DFT results

[PBEsol] Mn2Mg2S3Se [Cm, #8], +1% uniaxial strain along [001]: effective mass of electrons = 1.36 m0
[r²SCAN] Ba2Ru3O8 [C2/m]: mean atomic volume = 15 Å³/atom
[HSE06+D3] CI2Se4 [Pna21, #33], at 4 GPa: mean atomic volume = 25 Å³/atom
[HLE17] tetragonal CHN [I4mm, #107], at 0.5 GPa: calculated energy band gap = 7.4 eV